First-principles data

| formula | space group | system | method | remark | result |
|---|---|---|---|---|---|
| Ag2HgSnTe2S2 | Fmm2 | (111) surface, ending in half a plane of Hg over S and, on the other side, ending in half a plane of Hg over Te | r2SCAN+rVV10 | - | mean E_surf 0.36 J m⁻²; tensile surface stress averaged over both faces and all in-plane directions -0.1 N/m |
| rhombohedral ZnAlSbTe | R3m, #160 | point defect N_Te, at the allowed chemical potentials that minimize its formation energy | r2SCAN+rVV10 with HSE06 band edges | - | formation energy ΔEf with the Fermi level at the center of the bandgap 2.86 eV |
| tetragonal BaMgGe | P4/nmm, #129 | neutral point defect V_Ba, Ba-rich chemical potentials | r2SCAN | - | ΔEf 2.33 eV |
| tetragonal CuBO2 | I-42d, #122 | point defect Mg_Cu | r2SCAN with HSE06 band edges | - | (+1/0) level relative to the valence band maximum 2.84 eV; (+1/0) level's depth below the conduction band minimum 0.07 eV |
| ZrSiO4 | I41/amd | N on O's site next to N on O's site | HSE06 | shallow levels aren't counted | most negative stable charge state -2 e |
| cubic MgO | Fm-3m, #225 | V_Mg–Li_Mg center | HSE06 | shallow levels aren't counted | most negative stable charge state -3 e |
| UO2(SeO3) | P21/m | (101) surface, ending in 2 O over 2 O and O, from the bulk band edges | HSE06 | - | E_vac − E_CBM 4.45 eV |
| (1 0 0) cubic ordered In0.75Al0.25Sb surface | P-43m, #215 | outermost layer half a layer of In, subsurface 2 Sb, from the bulk band edges | HSE06 | - | ionisation energy 4.67 eV |